Q: What does PBE give for GaIn₂PAs₂ (P3m1, trigonal)?
A: The bulk modulus B is 54 GPa.